First-principles data

compound & space group & case & theory & calculated minimum direct band gap [eV] \\
\hline
pyrite-type GeN2 & - & (001)-oriented surface, 9.4 Å film & N12 & 1.881 \\
LiBa2CuP2 & P-6m2 & (11-20) surface, 6.4 Å film & r2SCAN+D3(BJ) & 0.735 \\
sodium gallium germanide Na5GaGe2 & P21/m & (100)-oriented surface, 11.1 Å film & HISS & 0.784 \\
Cd2HgSe2Te & Imm2 & (100)-oriented surface, 11.0 Å film & optB86b-vdW & 0.676 \\